DFT results

According to PBEsol on rescaled r²SCAN geometries, Br trapped at a vacancy of Al in RhAl (space group Pm-3m) (Br next to 8 Rh and 6 Al, including the vacancy's formation, Br taken from HBr with release of H2, removed Al referred to the pure element) (remark: not checked against measurements) has a dissolution energy neglecting zero-point vibrations of 5.43 eV and a heat of solution with the ZPE correction calculated in r2SCAN of 5.43 eV.

According to DFT-r2SCAN, the Mo_Pt defect in Al2Pt (space group No. 225) (rich limits set by the pure elements or spontaneous vacancies, ignoring other compounds) (remark: not checked against measurements) has a solution energy of Mo under Pt-rich conditions, relative to bulk Mo of 4.73 eV and a solution energy of Mo under Al-rich conditions, relative to bulk Mo of 1.83 eV.

At the rev-vdW-DF2 on r²SCAN+rVV10 geometries level, one He atom in BSG oxide with a 4:15 B-to-Si atomic ratio (simulation cell Si30B8O72) (at one cell's lowest site, centred 3.18 Å from the nearest atom of the undisturbed glass, closest contact He to O 3.19 Å) (remark: not checked against measurements; the glass is a bond-switching model) shows a solution energy E_sol (gas-phase reference, negative = bound) of -0.07 eV.

At the PBEsol on rescaled r²SCAN geometries level, carbon trapped by the silicon vacancy in NiSi2 (space group No. 225) (C next to 4 Si, one Ni atom moved from its own site to a site of Si, including the vacancy's formation, C taken from CH4 with release of H2, removed Si referred to the pure element) (remark: not checked against measurements) shows a dissolution energy neglecting zero-point vibrations of 4.53 eV and a heat of solution with the ZPE correction calculated in r2SCAN of 4.00 eV.

According to DFT-r2SCAN, phosphorus trapped by the nitrogen vacancy in Ta2N (space group No. 162) (the lowest of the inequivalent N sites, P next to 6 Ta, including the vacancy's formation, P taken from P2 gas, removed N referred to the pure element) (remark: not checked against measurements) has a dissolution energy neglecting zero-point vibrations of 2.35 eV and an E_sol (with ZPE) of 2.41 eV.

At the RPBE on r²SCAN geometries level, Ti on Zr's site in ZrSi2 (space group Cmcm) (rich limits set by the pure elements or spontaneous vacancies, ignoring other compounds) (remark: not checked against measurements) shows a solution energy of Ti under Zr-rich conditions, relative to bulk Ti of 0.33 eV and a solution energy of Ti under Si-rich conditions, relative to bulk Ti of -1.33 eV.

According to RPBE on r²SCAN geometries, the Y_Ti defect in TiRu (space group No. 221) (rich limits set by the pure elements or spontaneous vacancies, ignoring other compounds) (remark: not checked against measurements) has a solution energy of Y under Ru-rich conditions, relative to bulk Y of 0.26 eV and a solution energy of Y under Ti-rich conditions, relative to bulk Y of 1.74 eV.

At the RPBE on r²SCAN geometries level, Zr on Al's site in Ni2Al3 (space group P-3m1) (the lowest of the inequivalent sites) (remark: not checked against measurements) shows a solution energy of Zr relative to bulk Zr and bulk Al of 1.04 eV.

According to DFT-r2SCAN, the Al_Si defect in Mo3Si (space group No. 223) (rich limits set by the pure elements or spontaneous vacancies, ignoring other compounds) (remark: not checked against measurements) has a solution energy of Al under Mo-rich conditions, relative to bulk Al of -1.10 eV and a solution energy of Al under Si-rich conditions, relative to bulk Al of 0.22 eV.

At the PBEsol on rescaled r²SCAN geometries level, interstitial H in NbB2 (space group P6/mmm) (most stable site, H next to 1 B, H taken from H2 gas) (remark: not checked against measurements; the real crystal is probably full of vacancies, unlike this ideal one) shows a dissolution energy neglecting zero-point vibrations of 2.10 eV and a heat of solution with the ZPE correction calculated in r2SCAN of 2.20 eV.

At the r²SCAN+rVV10 on r²SCAN geometries level, an extra Ir atom in amorphous sp²-bonded BN (charge -1, Fermi level at mid-gap, mean over cells' lowest sites) (remark: not checked against measurements; the glass is a bond-switching model; the glass settled further in some cells) shows an insertion energy relative to bulk Ir of 2.30 eV and an E_sol (ref. free Ir atom) of -5.28 eV.

At the PBEsol on r²SCAN geometries level, the Mo_Ta defect in Ta4N5 (space group No. 87) (rich limits set by the pure elements or spontaneous vacancies, ignoring other compounds) (remark: not checked against measurements) shows a solution energy of Mo under Ta-rich conditions, relative to bulk Mo of 1.77 eV and a solution energy of Mo under N-rich conditions, relative to bulk Mo of -1.06 eV.